First-principles data

HSE06@PBE gives Cs₂HfS₃ in P2₁/m, no. 11 (-2.25% uniaxial strain along [001]) a calculated band gap of 2.54 eV. DFT (PBE) gives TaNb₂P₃ in Cc, no. 9 (remark: doubtful: it includes the strain energy of another functional's geometry) a formation energy of -1.00 eV per atom.